DFT results

[HSE06 on r2SCAN geometries] amorphous phase of In-Ga-Zn-O with 4:1:1 cation stoichiometry, O atom (bonded to 2 In, 1 Ga and 1 Zn; 2.78 Å from the defect) at an O vacancy holding two H (charge 0; as two H on metals; the missing O was bonded to 3 In and 1 Ga; nearest metals In at 2.2 Å, In at 2.2 Å, In at 2.2 Å, Ga at 2.3 Å and In at 3.1 Å) (remark: such values missed their lab check; a learned potential made the glass): NQCC C_Q for ¹⁷O = -2.98 MHz
[HSE06 on r2SCAN geometries] amorphous form of InGaZnO4, O atom (bonded to 3 In and 1 Zn; 2.78 Å from the defect) at an O vacancy holding one H (charge -1; as H on metal; the missing O was bonded to 3 In; nearest metals In at 1.9 Å, In at 2.0 Å, In at 2.2 Å, Zn at 3.0 Å and In at 3.1 Å) (remark: such values missed their lab check; a learned potential made the glass; it may ionize in a larger cell; metals trap two of the electrons, and in HSE06 such forms are almost never as stable as charge +1; the sign means little, as η is near 1): NQCC C_Q for ¹⁷O = -1.96 MHz
[r2SCAN] amorphous In-Ga-Zn oxide (In:Ga:Zn = 3:1:2), O atom (bonded to 4 In at 2.02 to 2.39 Å), defect-free, quenched sample 3 (remark: such values missed their lab check; a learned potential made the glass): NQCC C_Q for ¹⁷O = 1.94 MHz, η (EFG) = 0.54
[r2SCAN] amorphous phase of In-Ga-Zn-O with 1:3:2 cation stoichiometry, O atom (bonded to 3 In and 1 Ga; 3.72 Å from the defect) at an O vacancy holding two H (charge +2; as one H on metal and a hydroxyl; the missing O was bonded to 2 Ga and 1 Zn; nearest metals Ga at 1.7 Å, Zn at 1.9 Å, Ga at 2.5 Å, Ga at 3.1 Å and In at 3.5 Å) (remark: such values missed their lab check; a learned potential made the glass; the sign means little, as η is near 1): NQCC C_Q for ¹⁷O = 2.65 MHz, η (EFG) = 0.93
[HSE06 on r2SCAN geometries] amorphous form of Ga2O3, O atom (bonded to 3 Ga; 2.68 Å from the defect) (the higher in coupling of 2 such) at an O vacancy holding one H (charge -1; as H on metal; the missing O was bonded to 3 Ga; nearest metals Ga at 1.6 Å, Ga at 1.6 Å, Ga at 2.1 Å, Ga at 3.3 Å and Ga at 3.4 Å) (remark: such values missed their lab check; a learned potential made the glass; metals trap two of the electrons, and in HSE06 such forms are almost never as stable as charge +1): NQCC C_Q for ¹⁷O = 6.81 MHz
[r2SCAN with semicore states] amorphous phase of In-Ga-Zn-O with 2:2:1 cation stoichiometry, O atom (bonded to 1 In and 3 Ga at 1.95 to 2.06 Å), pristine, quenched model 5 (remark: such values missed their lab check; a learned potential made the glass): NQCC C_Q for ¹⁷O = 2.23 MHz
[LAK on r2SCAN geometries] amorphous phase of In-Ga-Zn-O with 2:1:1 cation stoichiometry, O atom (bonded to 1 In and 2 Ga at 1.85 to 2.24 Å), pristine, quenched model 6 (remark: such values missed their lab check; a learned potential made the glass): NQCC C_Q for ¹⁷O = 5.13 MHz
[HSE06 on r2SCAN geometries] amorphous In-Ga-Zn oxide (In:Ga:Zn = 2:3:1), O atom (bonded to 1 In, 1 Ga and 2 Zn at 1.96 to 2.21 Å), defect-free, quenched sample 2 (remark: such values missed their lab check; a learned potential made the glass): NQCC C_Q for ¹⁷O = -2.32 MHz